At the r²SCAN+rVV10 level, La3 Np1 Rb3 Se8 [R-3m] shows a per-atom electron population of the occupied Np(5f) states of 3.9, a Np 5f-band center vs. VBM (occupied states) of -0.53 eV, a per-atom electron population of the occupied Se(4p) states of 4.8 and a Se 4p-band center vs. VBM (occupied states) of -1.35 eV.
At the r2SCAN level, C2 Ge1 Nb4 Sb1 [P-6m2] shows a L* value of 77, a CIELAB red-green coordinate a* of 3, a CIELAB b* of 0.00 and a C* value in CIELAB color space of 3.
According to r2SCAN, Au1 Rh2 Zn9 [P4/mmm] has a L* value of 81, a CIELAB red-green coordinate a* of 2, a CIELAB b* of 5 and a C* value in CIELAB color space of 6.
According to r2SCAN, F6 Np1 Sr1 [Fm-3m] has an enthalpy of formation of -4.04 eV per atom.
According to r2SCAN, Ga3 La4 [R-3m] has a La 5d partial density of states at the Fermi level per eV per La atom of 1.13, a La 4f partial density of states at the Fermi level per eV per La atom of 0.13, a Ga 4s partial density of states at the Fermi level per eV per Ga atom of 0.027 and a Ga 4p partial density of states at the Fermi level per eV per Ga atom of 0.78.
At the r²SCAN+rVV10 level, La4 Sb1 Te3 [Cmmm] shows a La 5d partial density of states at the Fermi level per eV per La atom of 0.77, a La 4f partial density of states at the Fermi level per eV per La atom of 0.17, a Sb 5s partial density of states at the Fermi level per eV per Sb atom of 0.003, a Sb 5p partial density of states at the Fermi level per eV per Sb atom of 0.082, a Te 5s partial density of states at the Fermi level per eV per Te atom of 0.003 and a Te 5p partial density of states at the Fermi level per eV per Te atom of 0.064.
According to r2SCAN, Na2AgYCl6 [R3] has a r²SCAN bandgap excluding SOC of 4.19 eV.
At the r2SCAN level, Ga1 Mn2 Ni9 [P4/mmm] shows a K_0 of 192 GPa.
According to r2SCAN, Sr3Ga4Al2 [P-6m2] has a C11 of 111 GPa, a C12 of 28.9 GPa, a C13 of 17.8 GPa, a C33 of 71.4 GPa and a C44 of 28.2 GPa.
At the r²SCAN+U level, Co2 F8 K1 Sc1 [C2/m] shows an average electron effective mass of 43.00 mₑ.
At the r2SCAN level, Y2ScMg6 [P6/mmm] shows a magnetisation μ_0M of 0.009 T and a P(E_F) of 0.0 %.
According to r2SCAN, Cr3FeRh4 [I4/mmm] has an average volume per atom of 13.4 Å3/atom.
According to r2SCAN, Al3 Au2 Pt1 Zr3 [P-62m] has a free-carrier plasma energy without interband screening of 2.44 eV, a lowest bare plasma energy over all polarisations of 2.01 eV, a lowest plasmon energy ħω_pl of 15.40 eV, a solar absorptance at zero transmittance of 46 %, a luminous transmittance T_lum for a 10 nm thin film of 22 % and a hyperbolic window width of 0.00 eV.
At the r2SCAN level, Np1 O6 Pt1 Rb2 [I4/mmm] shows a transport spin polarization P_t of -98 %.
According to HSE06, Cl6 Co2 Zn1 [C2/c] has a magnitude of the largest Co magnetic moment within atomic spheres of 2.60 μB.
At the r2SCAN level, Al3 Pd2 Sr4 [C2/m] shows a K_0 of 34 GPa.
According to r²SCAN+rVV10, K4 O1 Se1 [P21/c] has an energy above the ground-state hull of 72 meV atom⁻¹, a crystal binding energy relative to isolated atoms of 2.72 eV per atom and a ρ of 2.37 g/cm³.
At the r2SCAN level, ordered Zr3In0.5Ga0.5 [P4/mmm] shows a per-atom electron population of the occupied Ga(4s) states of 1.1, a Ga 4s-band center vs. E_F (occupied states) of -6.75 eV, a per-atom electron population of the occupied Ga(4p) states of 2.5 and a Ga 4p-band center vs. E_F (occupied states) of -2.33 eV.
According to HSE06, K1 S2 [I-42d] has a theoretical band gap of 3.12 eV.
At the r²SCAN+rVV10 level, C16H22F4I2N2 [P-1] shows a valence-band separation E_v1 − E_v2 of 0.15 eV.
According to r²SCAN+U+rVV10, I3 Mn2 O5 Sb3 [P-1] has a per-atom electron population of the occupied Mn(3d) states of 5.2, a Mn 3d-band center vs. VBM (occupied states) of -3.06 eV, a per-atom electron population of the occupied Sb(5s) states of 1.6, a Sb 5s-band center vs. VBM (occupied states) of -7.19 eV, a per-atom electron population of the occupied Sb(5p) states of 1.6 and a Sb 5p-band center vs. VBM (occupied states) of -4.22 eV.
According to r²SCAN+rVV10 shifted to the HSE06 gap, Ba3 Bi1 I3 [Pm-3m] has a static refractive index n(0) of 2.35, an ion-clamped dielectric constant of 5.51, a refractive index n (λ = 589 nm) of 2.33, a direct absorption edge (α = 1 μm⁻¹) of 1.31 eV, a theoretical absorption threshold measured from the band-gap energy of 0.01 eV and a direct absorption edge (α = 10 μm⁻¹) of 1.84 eV.
According to r2SCAN, As1 La1 N1 Zn1 [P63mc] has a λ at the reflectance dip of 490 nm and a reflectance at the local minimum of the reflection spectrum of 10 %.
According to r²SCAN+rVV10, Sr4SbI5 [C2/m] has a C46 of -1.8 GPa.